Within hybrid DFT (HSE06), rhombohedral HfNaS₂ (R3̄m, no. 166) is found to have a lowest zone-center optical phonon frequency (negative if imaginary) of 135.7 cm⁻¹.